Relaxed structures from a DFT study of SiH3N(CH3)2 adsorbed on Si-terminated tetragonal WSi2(112) precovered with 6.4 Br per nm²

They can include metastable forms and reference structures, such as a clean host or a free molecule. Learned potentials proposed many of the starting structures, and made any amorphous part.

A slab (Br8C2H9NSi61W24), relaxed in rev-vdW-DF2 with the first 48 atoms held:
105
Lattice="12.8777 0 0 -3.2607 9.6582 0 0 0 27.5" pbc="T T F"
Si 3.079 3.092 6
Si 9.518 3.092 6
Si -0.154 6.311 6
Si 6.285 6.311 6
Si 3.051 9.531 6
Si 9.49 9.531 6
Si 5.51 2.3 6.67
Si 11.949 2.3 6.67
Si 2.276 5.519 6.67
Si 8.715 5.519 6.67
Si -0.957 8.739 6.67
Si 5.482 8.739 6.67
W 1.479 1.485 7.322
W 7.918 1.485 7.322
W 4.685 4.705 7.322
W 11.124 4.705 7.322
W 1.451 7.924 7.322
W 7.89 7.924 7.322
Si 3.887 0.671 7.973
Si 10.326 0.671 7.973
Si 0.654 3.89 7.973
Si 7.093 3.89 7.973
Si 3.86 7.109 7.973
Si 10.299 7.109 7.973
Si 3.085 3.098 8.643
Si 9.524 3.098 8.643
Si -0.148 6.317 8.643
Si 6.29 6.317 8.643
Si 3.057 9.537 8.643
Si 9.496 9.537 8.643
W 5.493 2.283 9.294
W 11.932 2.283 9.294
W 2.26 5.503 9.294
W 8.699 5.503 9.294
W -0.973 8.722 9.294
W 5.465 8.722 9.294
Si 1.462 1.468 9.946
Si 7.901 1.468 9.946
Si 4.668 4.688 9.946
Si 11.107 4.688 9.946
Si 1.435 7.907 9.946
Si 7.874 7.907 9.946
Si 3.893 0.676 10.616
Si 10.332 0.676 10.616
Si 0.66 3.896 10.616
Si 7.099 3.896 10.616
Si 3.866 7.115 10.616
Si 10.304 7.115 10.616
W 3.085 3.077 11.281
W 9.504 3.091 11.268
W -0.139 6.321 11.263
W 6.287 6.3 11.28
W 3.04 9.54 11.258
W 9.505 9.533 11.252
Si 5.435 2.347 11.9
Si 11.969 2.291 11.864
Si 2.295 5.521 11.892
Si 8.699 5.505 11.879
Si -0.961 8.735 11.882
Si 5.446 8.735 11.906
Si 8.056 1.419 12.606
Si 1.462 7.943 12.625
Si 1.461 1.445 12.757
Si 4.689 4.695 12.834
Si 11.106 4.676 12.772
Si 7.882 7.888 12.768
W 10.399 0.683 13.135
W 0.65 3.91 13.115
W 10.315 7.109 13.117
W 7.153 3.945 13.24
W 3.868 7.148 13.195
W 3.9 0.606 13.272
Si 9.57 3.029 13.869
Si 2.951 3.293 13.864
Si -0.157 6.259 13.85
Si 6.28 6.274 13.891
Si 9.492 9.471 13.857
Si 6.218 1.556 14.015
Si 12.06 2.315 14.48
Si 9.003 5.454 14.481
Si 2.233 5.629 14.537
Si -0.93 8.575 14.501
Si 5.829 8.611 14.499
Si 2.707 8.952 14.57
Br 3.352 1.849 15.661
Br 6.616 3.101 15.785
Br 12.06 2.282 16.742
Br 9.082 5.442 16.743
Br -1.228 8.48 16.75
Br 6.065 8.777 16.742
Br 2.107 5.29 16.78
Br 2.426 8.955 16.822
H 5.596 5.659 16.955
H 4.831 2.247 18.361
Si 5.641 5.598 18.462
H 7.372 2.609 18.731
H 3.742 3.572 18.864
H 6.828 6.364 18.936
H 4.365 6.191 18.959
C 4.686 3.061 19.102
N 5.794 3.997 19.103
C 7.066 3.392 19.454
H 7.859 4.15 19.488
H 4.577 2.583 20.094
H 7.003 2.912 20.449

A slab (Br8C2H9NSi61W24), relaxed in rev-vdW-DF2 with the first 48 atoms held:
105
Lattice="12.8777 0 0 -3.2607 9.6582 0 0 0 27.5" pbc="T T F"
Si 3.079 3.092 6
Si 9.518 3.092 6
Si -0.154 6.311 6
Si 6.285 6.311 6
Si 3.051 9.531 6
Si 9.49 9.531 6
Si 5.51 2.3 6.67
Si 11.949 2.3 6.67
Si 2.276 5.519 6.67
Si 8.715 5.519 6.67
Si -0.957 8.739 6.67
Si 5.482 8.739 6.67
W 1.479 1.485 7.322
W 7.918 1.485 7.322
W 4.685 4.705 7.322
W 11.124 4.705 7.322
W 1.451 7.924 7.322
W 7.89 7.924 7.322
Si 3.887 0.671 7.973
Si 10.326 0.671 7.973
Si 0.654 3.89 7.973
Si 7.093 3.89 7.973
Si 3.86 7.109 7.973
Si 10.299 7.109 7.973
Si 3.085 3.098 8.643
Si 9.524 3.098 8.643
Si -0.148 6.317 8.643
Si 6.29 6.317 8.643
Si 3.057 9.537 8.643
Si 9.496 9.537 8.643
W 5.493 2.283 9.294
W 11.932 2.283 9.294
W 2.26 5.503 9.294
W 8.699 5.503 9.294
W -0.973 8.722 9.294
W 5.465 8.722 9.294
Si 1.462 1.468 9.946
Si 7.901 1.468 9.946
Si 4.668 4.688 9.946
Si 11.107 4.688 9.946
Si 1.435 7.907 9.946
Si 7.874 7.907 9.946
Si 3.893 0.676 10.616
Si 10.332 0.676 10.616
Si 0.66 3.896 10.616
Si 7.099 3.896 10.616
Si 3.866 7.115 10.616
Si 10.304 7.115 10.616
W 3.085 3.077 11.278
W 9.504 3.09 11.271
W -0.139 6.321 11.264
W 6.288 6.3 11.267
W 3.04 9.54 11.258
W 9.504 9.534 11.253
Si 5.437 2.342 11.899
Si 11.967 2.29 11.868
Si 2.294 5.521 11.891
Si 8.702 5.505 11.876
Si -0.961 8.736 11.883
Si 5.448 8.736 11.908
Si 8.048 1.419 12.617
Si 1.464 7.945 12.63
Si 1.459 1.444 12.757
Si 4.683 4.691 12.825
Si 11.105 4.675 12.777
Si 7.884 7.889 12.764
W 10.396 0.682 13.144
W 0.653 3.91 13.118
W 10.315 7.109 13.118
W 7.15 3.948 13.235
W 3.873 7.148 13.187
W 3.9 0.609 13.272
Si 9.563 3.029 13.876
Si 2.954 3.278 13.865
Si -0.151 6.256 13.852
Si 6.281 6.275 13.855
Si 9.494 9.47 13.86
Si 6.204 1.592 14.037
Si 12.063 2.311 14.484
Si 8.997 5.454 14.479
Si 2.262 5.62 14.535
Si -0.917 8.564 14.501
Si 5.849 8.591 14.513
Si 2.73 8.972 14.554
Br 3.331 1.833 15.667
Br 6.528 3.169 15.794
Br 12.062 2.275 16.746
Br 9.058 5.467 16.743
Br 2.216 5.298 16.781
Br -1.202 8.462 16.751
Br 6.089 8.505 16.765
Br 2.453 8.978 16.804
H 6.492 5.136 18.27
H 4.744 5.038 18.583
H 3.229 2.862 18.697
H 7.902 3.164 18.663
N 5.81 3.247 18.93
C 5.73 4.706 18.941
H 4.647 0.923 19.234
H 7.157 1.651 19.235
C 7.124 2.747 19.324
Si 4.406 2.373 19.473
H 5.897 5.132 19.952
H 7.388 3.021 20.366
H 4.111 2.571 20.933

A slab (Br8C2H9NSi61W24), relaxed in rev-vdW-DF2 with the first 48 atoms held:
105
Lattice="12.8777 0 0 -3.2607 9.6582 0 0 0 27.5" pbc="T T F"
Si 3.079 3.092 6
Si 9.518 3.092 6
Si -0.154 6.311 6
Si 6.285 6.311 6
Si 3.051 9.531 6
Si 9.49 9.531 6
Si 5.51 2.3 6.67
Si 11.949 2.3 6.67
Si 2.276 5.519 6.67
Si 8.715 5.519 6.67
Si -0.957 8.739 6.67
Si 5.482 8.739 6.67
W 1.479 1.485 7.322
W 7.918 1.485 7.322
W 4.685 4.705 7.322
W 11.124 4.705 7.322
W 1.451 7.924 7.322
W 7.89 7.924 7.322
Si 3.887 0.671 7.973
Si 10.326 0.671 7.973
Si 0.654 3.89 7.973
Si 7.093 3.89 7.973
Si 3.86 7.109 7.973
Si 10.299 7.109 7.973
Si 3.085 3.098 8.643
Si 9.524 3.098 8.643
Si -0.148 6.317 8.643
Si 6.29 6.317 8.643
Si 3.057 9.537 8.643
Si 9.496 9.537 8.643
W 5.493 2.283 9.294
W 11.932 2.283 9.294
W 2.26 5.503 9.294
W 8.699 5.503 9.294
W -0.973 8.722 9.294
W 5.465 8.722 9.294
Si 1.462 1.468 9.946
Si 7.901 1.468 9.946
Si 4.668 4.688 9.946
Si 11.107 4.688 9.946
Si 1.435 7.907 9.946
Si 7.874 7.907 9.946
Si 3.893 0.676 10.616
Si 10.332 0.676 10.616
Si 0.66 3.896 10.616
Si 7.099 3.896 10.616
Si 3.866 7.115 10.616
Si 10.304 7.115 10.616
W 3.084 3.077 11.275
W 9.504 3.09 11.278
W -0.139 6.321 11.264
W 6.288 6.299 11.262
W 3.04 9.542 11.26
W 9.503 9.533 11.253
Si 5.436 2.344 11.894
Si 11.966 2.291 11.868
Si 2.294 5.521 11.889
Si 8.703 5.503 11.876
Si -0.961 8.735 11.882
Si 5.45 8.736 11.909
Si 8.052 1.42 12.62
Si 1.463 7.942 12.629
Si 1.457 1.441 12.759
Si 4.679 4.69 12.819
Si 11.105 4.674 12.785
Si 7.882 7.889 12.762
W 0.657 3.909 13.116
W 10.313 7.108 13.117
W 10.397 0.68 13.151
W 7.146 3.951 13.235
W 3.875 7.147 13.183
W 3.898 0.608 13.274
Si 6.278 6.277 13.843
Si 9.564 3.031 13.894
Si 2.958 3.263 13.863
Si -0.147 6.252 13.853
Si 9.495 9.466 13.861
Si 6.199 1.589 14.027
Si 12.079 2.302 14.477
Si 8.971 5.476 14.482
Si 2.29 5.6 14.535
Si -0.915 8.554 14.501
Si 5.854 8.584 14.519
Si 2.729 8.97 14.549
Br 3.321 1.82 15.675
Br 6.503 3.206 15.776
Br -0.67 2.281 16.739
Br 8.957 5.532 16.741
Br -1.204 8.441 16.75
Br 2.299 5.294 16.785
Br 6.077 8.365 16.766
Br 2.45 8.981 16.804
H 9.009 1.927 17.156
Si 9.144 1.963 18.651
H 5.731 2.028 18.76
H 6.804 3.431 19.05
H 9.54 3.357 19.02
H 10.168 0.976 19.092
C 6.522 2.435 19.424
N 7.68 1.565 19.488
H 3.402 9.353 19.499
C 7.415 0.268 20.077
H 5.074 9.327 20.121
H 6.074 2.566 20.426
H 7.027 0.381 21.107
